[ωB97M-V with measured sublimation enthalpies] reaction Mo(CH2CHCHCH2)3(g) + 3 chd(g) → Mo(s) + 3 cyclo[CH2CH2CH2CH2CHCH](g) + 3 CH2CHCCH(g), chd: 1,3-cyclohexadiene (remark: this method missed its lab check): ΔH_298K for the reaction = 1.35 eV
[ωB97M-V with measured sublimation enthalpies] the reaction Rh(EtCp)(cod)(g) + 9/4 CH3OH(g) → Rh(s) + 15/2 C2H4(g) + 9/4 CO(g), cod: 1,5-cyclooctadiene (remark: this method missed its lab check): ΔH_298K for the reaction = 4.40 eV
[ωB97M-V with measured sublimation enthalpies] reaction Ru(acac)2(CO)2(g) + 8 O2(g) → Ru(s) + 10 CO2(g) + 2 CO(g) + 7 H2(g), acac: acetylacetonate (remark: this method missed its lab check): ΔH_298K for the reaction = -30.92 eV
[ωB97M(2) with measured sublimation enthalpies and rev-vdW-DF2's formation energy of the solid] the reaction Ru(chd)(CO)3(g) + SiH3CH3(g) → RuSi(s) + chd(g) + 1/6 C6H6(g) + 3 CO(g) + 5/2 H2(g), chd: 1,3-cyclohexadiene (remark: the same calculation in ωB97M-V missed its lab check): ΔH_298K for the reaction = 1.65 eV